DFT results

crystal, space group, functional, result
BeNi3Sc, Pm-3m, r2SCAN, density 6.25 g/cm3; cohesive energy Ec 4.54 eV per atom; Fermi-level density of states 0.97 per eV per atom
Mg6Pd, Cmcm, PBE, bulk elastic modulus 47 GPa